* amorphous InGaZnO$_{4}$ quenched at 3 K/ps, H atom (neighbours Zn at 1.57 Å (which has 3 O), Zn at 1.80 Å (3 O); nearest O at 2.19 and 2.84 Å) at an O vacancy holding one H (charge 0; as H on metal; the missing O was bonded to 2 In and 1 Zn; nearest metals In at 1.9 Å, In at 2.1 Å, Zn at 2.1 Å, Ga at 3.3 Å and Zn at 3.4 Å): LAK on r2SCAN geometries (remark: a learned potential made the glass; it may ionize in a larger cell; this form is never the stable one in HSE06) net s spin on the atom (in its PAW sphere) 0.019 electrons
* amorphous Ga-Zn-O with Ga:Zn = 1:2, Ga atom (neighbours O at 1.82, 1.83, 1.85 and 1.85 Å; nearest metal Zn at 2.74 Å; 4.88 Å from the defect) at an O vacancy holding one H (charge 0; as H on metal; the missing O was bonded to 2 Ga and 1 Zn; nearest metals Zn at 1.6 Å, Ga at 1.9 Å, Ga at 2.1 Å, Zn at 3.1 Å and Zn at 3.5 Å): r2SCAN (remark: a learned potential made the glass; this form is never the stable one in HSE06) net s spin on the atom (in its PAW sphere) 0.003 electrons, net p spin on the atom (in its PAW sphere) 0.005 electrons, net d spin on the atom (in its PAW sphere) 0.002 electrons
* amorphous In-Ga-Zn oxide (In:Ga:Zn = 1:3:6), O atom (neighbours Zn at 2.06 Å (which has 4 O), Zn at 2.08 Å (5 O), In at 2.11 Å (5 O), In at 2.14 Å (4 O); 2.78 Å from the defect) at an O vacancy holding one H (charge 0; as H on metal; the missing O was bonded to 3 In and 1 Zn; nearest metals Zn at 2.3 Å, In at 2.3 Å, In at 2.3 Å, In at 2.6 Å and In at 3.0 Å): r2SCAN (remark: a learned potential made the glass; it may ionize in a larger cell; this form is never the stable one in HSE06) net s spin on the atom (in its PAW sphere) 0.006 electrons, net p spin on the atom (in its PAW sphere) 0.041 electrons
* amorphous In-Ga oxide (In:Ga = 1:2), In atom (neighbours O at 2.08, 2.16, 2.20 and 2.44 Å; nearest metal Ga at 3.06 Å; 2.11 Å from the defect) with the most spin in its sphere at an O vacancy holding one H (charge 0; as H on metal; the missing O was bonded to 1 In and 2 Ga; nearest metals Ga at 1.7 Å, In at 2.1 Å, Ga at 2.4 Å, In at 3.0 Å and Ga at 3.6 Å): LAK on r2SCAN geometries (remark: a learned potential made the glass; it may ionize in a larger cell; this form is never the stable one in HSE06) net s spin on the atom (in its PAW sphere) 0.199 electrons, net p spin on the atom (in its PAW sphere) 0.083 electrons, net d spin on the atom (in its PAW sphere) -0.006 electrons
* a-InGaZnO (In:Ga:Zn = 2:3:1), In atom (neighbours O at 2.07, 2.12 and 2.16 Å; H at 1.97 Å; nearest metal Ga at 2.99 Å; 1.79 Å from the defect) at an O vacancy with one H 2.3 Å away (charge 0; as H on metal; the missing O was bonded to 2 In and 1 Ga; the metals nearest to the vacant site are Ga at 1.7 Å, In at 1.8 Å, In at 2.5 Å, Ga at 2.9 Å and Zn at 3.1 Å): r2SCAN (remark: a learned potential made the glass; this form is never the stable one in HSE06) net s spin on the atom (in its PAW sphere) 0.041 electrons, net p spin on the atom (in its PAW sphere) 0.037 electrons, net d spin on the atom (in its PAW sphere) 0.013 electrons
* amorphous Ga-Zn-O with Ga:Zn = 2:1, O atom (neighbours Ga at 1.83 Å (which has 3 O), Zn at 1.90 Å (3 O), Zn at 1.92 Å (4 O); 2.26 Å from the defect) at an O vacancy holding one H (charge 0; as H on metal; the missing O was bonded to 2 Ga and 1 Zn; nearest metals Ga at 1.7 Å, Ga at 1.9 Å, Zn at 2.0 Å, Zn at 3.1 Å and Ga at 3.3 Å): HSE06 on r2SCAN geometries (remark: a learned potential made the glass; it may ionize in a larger cell; this form is never the stable one in HSE06) net s spin on the atom (in its PAW sphere) 0.004 electrons, net p spin on the atom (in its PAW sphere) 0.041 electrons
* amorphous Ga-Zn oxide (Ga:Zn = 1:1), O atom (neighbours Ga at 1.90 Å (which has 4 O), Zn at 1.99 Å (3 O), Zn at 2.02 Å (4 O), Zn at 2.12 Å (4 O); 3.71 Å from the defect) at an O vacancy holding one H (charge 0; as H on metal; the missing O was bonded to 2 Ga and 1 Zn; nearest metals Ga at 1.7 Å, Ga at 1.9 Å, Zn at 2.3 Å, Zn at 3.0 Å and Zn at 3.3 Å): r2SCAN (remark: a learned potential made the glass; it may ionize in a larger cell; this form is never the stable one in HSE06) net s spin on the atom (in its PAW sphere) 0.004 electrons, net p spin on the atom (in its PAW sphere) 0.019 electrons
* a-InGaZnO (In:Ga:Zn = 5:1:6), O atom (neighbours Zn at 1.99 Å (which has 4 O), Zn at 2.02 Å (4 O), In at 2.11 Å (3 O), In at 2.19 Å (6 O); 3.36 Å from the defect) at an O vacancy holding one H (charge 0; as H on metal; the missing O was bonded to 2 In and 2 Zn; nearest metals In at 1.7 Å, In at 2.1 Å, Zn at 2.5 Å, Zn at 2.7 Å and Zn at 2.9 Å): LAK on r2SCAN geometries (remark: a learned potential made the glass; it may ionize in a larger cell; this form is never the stable one in HSE06) net s spin on the atom (in its PAW sphere) 0.005 electrons, net p spin on the atom (in its PAW sphere) 0.059 electrons
* a-InGaZnO (In:Ga:Zn = 4:2:3), H atom (neighbours Ga at 1.68 Å (which has 2 O), Zn at 1.91 Å (4 O); nearest O at 2.64 and 2.94 Å) at an O vacancy holding one H (charge 0; as H on metal; the missing O was bonded to 1 In, 1 Ga and 1 Zn; nearest metals Ga at 2.1 Å, Zn at 2.2 Å, In at 2.5 Å, Zn at 3.0 Å and Zn at 3.5 Å): r2SCAN (remark: a learned potential made the glass; it may ionize in a larger cell; this form is never the stable one in HSE06) net s spin on the atom (in its PAW sphere) 0.025 electrons
* amorphous Ga-Zn-O with Ga:Zn = 5:1, H atom (neighbours Ga at 1.62 Å (which has 3 O), Zn at 1.79 Å (3 O); nearest O at 2.58 and 2.61 Å) at an O vacancy with one H 2.2 Å away (charge 0; as H on metal; the missing O was bonded to 2 Ga and 1 Zn; the metals nearest to the vacant site are Ga at 1.8 Å, Ga at 2.0 Å, Zn at 2.4 Å, Ga at 3.1 Å and Ga at 3.1 Å): r2SCAN (remark: a learned potential made the glass; this form is never the stable one in HSE06) net s spin on the atom (in its PAW sphere) 0.002 electrons
* amorphous In-Ga-Zn oxide (In:Ga:Zn = 2:1:3), In atom (neighbours O at 2.10, 2.12, 2.19, 2.22, 2.22 and 2.29 Å; nearest metal Zn at 2.97 Å; 5.39 Å from the defect) at an O vacancy holding one H (charge 0; as H on metal; the missing O was bonded to 1 In and 2 Zn; nearest metals Zn at 1.9 Å, In at 2.2 Å, Zn at 2.2 Å, In at 2.8 Å and Zn at 3.1 Å): LAK on r2SCAN geometries (remark: a learned potential made the glass; it may ionize in a larger cell; this form is never the stable one in HSE06) net s spin on the atom (in its PAW sphere) 0.003 electrons, net p spin on the atom (in its PAW sphere) 0.002 electrons, net d spin on the atom (in its PAW sphere) 0.001 electrons
* amorphous In2O3, O atom (neighbours In at 2.14 Å (which has 5 O), In at 2.21 Å (6 O), In at 2.37 Å (6 O), In at 2.46 Å (5 O), In at 2.65 Å (4 O); 2.51 Å from the defect) at an O vacancy holding one H (charge 0; as H on metal; the missing O was bonded to 4 In; nearest metals In at 2.4 Å, In at 2.5 Å, In at 2.5 Å, In at 2.5 Å and In at 2.6 Å): LAK on r2SCAN geometries (remark: a learned potential made the glass; it may ionize in a larger cell; this form is never the stable one in HSE06) net s spin on the atom (in its PAW sphere) 0.007 electrons, net p spin on the atom (in its PAW sphere) 0.086 electrons